DFT results

Zn2TeSe (P-4m2, No. 115); HSE (remark: doubtful: it includes the strain energy of another functional's geometry); energy of mixing from ZnTe and ZnSe in the F-43m structure: 23.84 meV/atom